DFT results

r²SCAN+rVV10 gives orthorhombic GaSBr in Pnma a density of 3.83 g/cm³, an energy above competing phases of 29 meV/atom and a cohesive energy of 3.38 eV/atom.
r²SCAN+rVV10 with independent particles and HSE06's gap predicts that K2PtP2 in Cmcm (gap: HSE06, wavelength: 589, thickness: 500) has an electronic permittivity by independent particles of 8.53.
DFT-r2SCAN predicts that orthorhombic TlTa2Se4 in Imm2 has a volume of 25.5 Å³ per atom.
DFT-r2SCAN predicts that trigonal NaPF6 in P312 has a density of 2.82 g/cm³ and a cohesive energy of 4.17 eV/atom. Measurements on NaPF6 (Fm-3m) find a density of 2.369 g/cm³ (298 K).
r²SCAN+rVV10 gives BaCN2 in I4/mcm a change of the mean refractive index with pressure of 7.05 10⁻³ per GPa, a largest stress-optic coefficient of 3.36 per TPa, a largest acousto-optic figure of merit for longitudinal sound of 3.00 10⁻¹⁵ s³/kg and a largest Brillouin figure n⁷p²/ρv of 140.5 10⁻⁹ m² s/kg.
r²SCAN+rVV10 predicts that spinel HgAl2Se4 has a Fröhlich coupling α of the electrons of 0.33, a binding of the electrons' large polaron of 9.1 meV, a static permittivity behind the polarons of 15.5 and a mean energy of the longitudinal polar phonons of 27 meV.
DFT-r2SCAN gives Mg6Ta2CdC in P-3m1 a volume of 19.3 Å³ per atom.
DFT-r2SCAN predicts that CsGeAs3O6 in R3m has a holes' distance to the next band at their edge of 0.39 eV, an electrons' least distance to the next band, among the states near their edge of 0.77 eV, a holes' least distance to the next band, among the states near their edge of 0.39 eV, a distance from the electrons' edge to the other spin's of 0.00 eV, a distance from the holes' edge to the other spin's of 0.00 eV and a mean mass of the heavier carrier of 10.71 mₑ.
r²SCAN+rVV10 gives Rb2PbO2 in P-1 a density of 5.59 g/cm³, an energy above competing phases of -12 meV/atom and a cohesive energy of 3.50 eV/atom.
a constant relaxation time in r²SCAN predicts that orthorhombic Cs2AuBi in Cmcm (temperature: 600, doping: 19) has a Seebeck coefficient with 10¹⁹ electrons per cm³ at 600 K from the bands alone of -412 μV/K and a Seebeck coefficient with 10¹⁹ holes per cm³ at 600 K from the bands alone of 505 μV/K.
DFT-r2SCAN gives hexagonal ThPtGa in P-62m a density of 12.94 g/cm³, an energy above competing phases of -42 meV/atom, a cohesive energy of 5.96 eV/atom and a states at Fermi level of 0.35 per eV per atom.
DFT-r2SCAN predicts that tetragonal Sc2BC2 in I4/mmm has a density of 3.50 g/cm³, an energy above competing phases of -23 meV/atom, a cohesive energy of 6.60 eV/atom and a states at Fermi level of 0.35 per eV per atom.